| compound | symmetry | system | method | remark | ionization potential (IP) [eV] |
|---|---|---|---|---|---|
| Ge2TeSe | No. 166 | (10-14)-oriented surface, outermost layer Ge2TeSe, subsurface Ge2TeSe, from the bulk band edges | r²SCAN | - | 4.07 |
| Mg3In2Se6 | No. 146 | (11-20)-oriented surface, outermost layer MgSe, subsurface Mg2Se2, from the bulk band edges | HSE | - | 6.20 |
| SnVO(PO4) | P-1 | (001) surface, ending in half a plane of SnO over O, from the bulk band edges | HSE | - | 5.55 |
| CuAu-ordered InAlAs2 | P-4m2 | (112) surface, ending in As over InAl, from the bulk band edges | HSE | - | 5.41 |
| CdC6O4Cl2·3H2O | No. 15 | (010)-oriented surface, outermost layer 2 H, subsurface half a layer of O4H4 and 2 Cl, from the bulk band edges | r²SCAN+rVV10 | - | 5.48 |
| Ni2W(CN)8 | I4/mcm | (112) surface, ending in 2 C over 2 N, from the bulk band edges | HSE | - | 5.83 |
| VIrGe | No. 216 | (311)-oriented surface, outermost layer half a layer of Ir, subsurface V, from the bulk band edges | r²SCAN | - | 4.34 |
| BiRuSbO6 | No. 163 | (0001)-oriented surface, outermost layer half a layer of Bi, subsurface 3 O, from the bulk band edges | r²SCAN | - | 4.00 |
| Al2HfO5 | No. 63 | (100)-oriented surface, outermost layer Al2HfO5, subsurface Al2HfO5, from the bulk band edges | HSE | - | 7.12 |
| Ba6Fe8S15 | No. 87 | (110)-oriented surface, outermost layer Ba2S, subsurface S, from the bulk band edges | HSE | - | 3.31 |
| α-Hf2O(PO4)2 | - | (20-1)-oriented surface, outermost layer O, subsurface O and P, from the bulk band edges | r²SCAN | - | 8.31 |
| beta-Ni2P2O7 | - | (010)-oriented surface, outermost layer Ni, subsurface 2 O, from the bulk band edges | HSE | - | 7.90 |
| Mg4P6ON12 | No. 217 | (211)-oriented surface, outermost layer half a layer of N, subsurface N, from the bulk band edges | HSE | - | 7.17 |
| Cu2GaAlTe4 | I-4 | (110) surface, ending in CuGaTe2 over CuAlTe2, from the bulk band edges | r²SCAN+rVV10 | - | 4.83 |
| CuMg2(PO4)2 | No. 2 | (010)-oriented surface, outermost layer half a layer of Cu, subsurface O, from the bulk band edges | r²SCAN | - | 7.05 |
| Sr2AlSbO6 | No. 225 | (111)-oriented surface, outermost layer half a layer of Al, subsurface SrO3, from the bulk band edges | r²SCAN | - | 4.74 |
| ordered inverse spinel Mg2TiO4 | - | (001)-oriented surface, outermost layer half a layer of Mg, subsurface O, from the bulk band edges | r²SCAN | - | 6.53 |
| CsLa2CuSe4 | No. 63 | (100)-oriented surface, outermost layer CsLa2CuSe4, subsurface CsLa2CuSe4, from the bulk band edges | r²SCAN+rVV10 | - | 4.24 |
| LaY(AsO4)2 | No. 82 | (112)-oriented surface, outermost layer O, subsurface 2 O, from the bulk band edges | r²SCAN | - | 7.66 |
| SrLa2RhO6 | No. 14 | (001)-oriented surface, outermost layer O, subsurface O and SrRh, from the bulk band edges | HSE | - | 3.87 |
| Ag2CdSnSeS3 | No. 8 | (111)-oriented surface, outermost layer S, subsurface Sn, from the bulk band edges | r²SCAN+rVV10 | - | 5.64 |
| Ba3Lu2O6 | I4/mmm | (103) surface, ending in Ba over 2 O, from the bulk band edges | HSE | - | 4.05 |
| H5As3O10 | No. 2 | (010)-oriented surface, outermost layer H, subsurface O and H, from the bulk band edges | HSE | - | 8.56 |
| K2NiZr2F12·6H2O | P21/c | (001) surface, ending in H over 2 F, from the bulk band edges | HSE | - | 8.54 |
| AgMg2InSe4 | No. 121 | (110)-oriented surface, outermost layer Mg2Se2, subsurface AgInSe2, from the bulk band edges | r²SCAN+rVV10 | - | 6.10 |
| HgCdSe2 | Pmn21 | (010) surface, ending in half a plane of HgSe over CdSe, from the bulk band edges | HSE | - | 6.35 |
| Sr6Al7O16F | I-42d | (110) surface, ending in O (out of AlO) over half a plane of Al2O4, Al, O, SrO2, Al (out of AlO) and Sr, from the bulk band edges | r²SCAN | - | 6.11 |
| TaNbO4 | No. 12 | (001)-oriented surface, outermost layer O, subsurface Ta, from the bulk band edges | HSE | - | 5.72 |
| Li2ZnSiO4 | P21/c | (10-2) surface, ending in Li over O, from the bulk band edges | r²SCAN | - | 6.15 |
| elpasolite Cs2KTbCl6 | - | (110)-oriented surface, outermost layer 2 Cl, subsurface Cs2KTbCl2, from the bulk band edges | r²SCAN+rVV10 | 4f levels left out | 7.32 |
| alpha-MnC2O4·2H2O | - | (20-1)-oriented surface, outermost layer MnC2O4, subsurface 2 H, from the bulk band edges | HSE | - | 6.34 |
| CaMoO4 | No. 141 | (100)-oriented surface, outermost layer O, subsurface CaMoO2, from the bulk band edges | HSE | - | 8.91 |